Computed values

Task: estimate the r2SCAN ΔSCF on r2SCAN+rVV10 geometries result for a surface Ti atom (bonded to 5 N, and to N of the adsorbate; level with the adsorbate-free surface's top heavy atom; one of 3 alike) beside reacted Sn(NMe2)4 (split into C6H18N3Sn (on Ti) and C2H6N (on Ti)) on clean TiN(100) surface (at a coverage of 0.86/nm²) (remark: its lab check passed, but had no case like this; its calibration, in a metal, may not carry over; other products may be lower).
Answer: titanium 2p3/2 electron binding energy below the Fermi level after calibration against a single experimental peak 455.07 eV